We ran HSE06 on Ga3Al2P4As in R3m (+1.5% biaxial strain in the (0001) plane) and found that its mean atomic volume is 21.4 Å^3/atom.
We ran r2SCAN+D3(BJ) on C18H14O2Se2 in P-1 (+1.5% biaxial strain in the (001) plane) and found that its mean atomic volume is 10.8 Å^3/atom.